(010)-oriented 180° domain boundary in polar orthorhombic ZrO₂, space group Pca2_1, with the tetragonal pattern kept and the polar layers shifted by half a cell, strained across the polar axis by +1.5% along a and 0% along b by r2SCAN+rVV10 (remark: not checked against measurements) => domain wall formation energy (DWE) 269.7 mJ/m², Em of the whole wall for one step, with O retained in its cation tetrahedron 58.3 mJ/m², field that eliminates the Peierls barrier for rigid wall motion at 0 K, with oxygen retained in its cation tetrahedron 2.7 MV/cm, ΔP across the domain wall with O confined to its cation tetrahedron 101.4 μC cm⁻², domain-wall expansion (wall-normal) 9 pm